Computed values

| compound | system | theory | remark | result |
|---|---|---|---|---|
| Q³ α-cristobalite SiO2(101) surface (4.9 SiOH nm⁻²) | band of the Si-O stretch of OH bonded to Si (mixed with the motion of the slab's own bonds; bend of OH bonded to Si; the higher in wavenumber of 2 such; one mode per cell) at the reacting site before the step O-MoCl4* + H2O → O-MoCl3(OH)* + HCl (earlier: MoCl5 binds at O-H and loses Cl as HCl), simulation cell of 1.6 nm² | DFT (PBEsol) | such values missed their lab check in r2SCAN+rVV10 | harmonic wavenumber 950 cm-1 |
| silicon | antimony–carbon defect pair (Sb_Si–C_i), charge +1, Cs symmetry, local vibrational mode: the 2nd highest of 3, mainly a stretch of Si-C | HSE06 at r2SCAN's lattice | - | harmonic wavenumber (64-site cell, one k-point) 966 cm-1 |